| Crystal | System | Method | Remark | Substrate workfunction (WF) before SAM deposition [eV] |
|---|---|---|---|---|
| adsorbate-free Cu(100) surface | ordered monolayer of the thiol C6H6S (R-SH → RS* + ½ H2, R = phenyl), Γ = 5.26 molecules nm⁻², 2/cell | optB88-vdW on rev-vdW-DF2 geometries | not checked against measurements; noisy by about 0.05 eV | 4.83 |
| adsorbate-free Mo(110) surface | ordered monolayer of the carboxylic acid C13H23F3O2 (R-COOH → RCOO* + ½ H2, R = 12,12,12-trifluorododecyl), Γ = 3.58 molecules nm⁻², 1/cell | BEEF-vdW on rev-vdW-DF2 geometries | not checked against measurements | 4.79 |
| adsorbate-free Au(111) surface | ordered monolayer of the thiol C11H25NS (R-SH → RS* + ½ H2, R = 11-aminoundecyl), Γ = 4.58 molecules nm⁻², 1/cell | r2SCAN+rVV10 on rev-vdW-DF2 geometries | not checked against measurements; without the herringbone reconstruction | 5.25 |
| adsorbate-free Co(0001) surface | ordered monolayer of the alcohol C4H10O (R-OH → RO* + ½ H2, R = butyl), Γ = 4.76 molecules nm⁻², 1/cell | optB88-vdW on rev-vdW-DF2 geometries | not checked against measurements; noisy by about 0.05 eV | 5.24 |
| adsorbate-free Ru(0001) surface | ordered monolayer of the thiol C12H26S (R-SH → RS* + ½ H2, R = dodecyl), Γ = 3.97 molecules nm⁻², 1/cell | optB88-vdW on rev-vdW-DF2 geometries | not checked against measurements; noisy by about 0.05 eV | 5.32 |
| bare (100)-oriented TiN surface | ordered monolayer of the phosphonic acid C8H19O3P (R-PO(OH)2 → RPO3H* + ½ H2, R = octyl), Γ = 3.74 molecules nm⁻², 1/cell | optB88-vdW on rev-vdW-DF2 geometries | not checked against measurements; noisy by about 0.05 eV | 3.20 |
| adsorbate-free W(110) surface | ordered monolayer of the carboxylic acid C12H24O2 (R-COOH → RCOO* + ½ H2, R = undecyl), Γ = 4.04 molecules nm⁻², 2/cell | optB88-vdW on rev-vdW-DF2 geometries | not checked against measurements; noisy by about 0.05 eV | 5.07 |
| adsorbate-free Ag(111) surface | ordered monolayer of the thiol C10H5F17S (R-SH → RS* + ½ H2, R = 1H,1H,2H,2H-perfluorodecyl), Γ = 2.32 molecules nm⁻², 1/cell | optB88-vdW on rev-vdW-DF2 geometries | not checked against measurements; noisy by about 0.05 eV | 4.78 |